Simulation summary

wurtzite GaN in P63mc, Ca on Ga's site next to Mg on Ga's site, charge -1, spin 1/2, about Cs symmetry, nucleus: Ga with 4 N at 1.90 to 1.97 Å, 3.43 Å from the atom with the most spin, mean of 2 alike
functional: HSE06
remark: the isotropic part lacks core polarization
Fermi contact term for ⁶⁹Ga: -3.09 MHz
b(⁶⁹Ga) (axial hf term, A∥ = a + 2b): 0.43 MHz

cubic GaAs, substitutional Ir on the Ga site, charge +1, spin 1/2, about C3v symmetry, nucleus: Ga with 4 As at 2.45 to 2.46 Å, 7.97 Å from the atom with the most spin, mean of 3 alike
functional: DD-PBE0 on HSE06 geometries
remark: sensitive to the k-mesh; rough, as it's sensitive to the k-mesh; the isotropic part lacks core polarization
Fermi contact term for ⁶⁹Ga: 26.6 MHz
b(⁶⁹Ga) (axial hf term, A∥ = a + 2b): 1.28 MHz

InGaZnO4 in P2/m, interstitial N, Ga and Zn ordered in rows, charge 0, spin 1/2, about Cs symmetry, nucleus: Ga with 1 N at 1.91 Å and 4 O at 1.93 to 1.94 Å, 1.91 Å from the atom with the most spin
functional: DD-PBE0 on HSE06 geometries
remark: the isotropic part lacks core polarization
Fermi contact term for ⁶⁹Ga: -114 MHz
b(⁶⁹Ga) (axial hf term, A∥ = a + 2b): 2.37 MHz

β-Ga2O3 in C2/m, Hf on Ga's site next to Li on Ga's site, charge +1, spin 1, on the Ga site with 4 O at a mean 1.84 Å and the Ga site with 6 O at a mean 2.00 Å, about C1 symmetry, nucleus: Ga with 4 O at 1.82 to 1.89 Å, 3.55 Å from the atom with the most spin
functional: DD-PBE0 on HSE06 geometries
remark: the isotropic part lacks core polarization
Fermi contact term for ⁶⁹Ga: -40.4 MHz
b(⁶⁹Ga) (axial hf term, A∥ = a + 2b): 0.69 MHz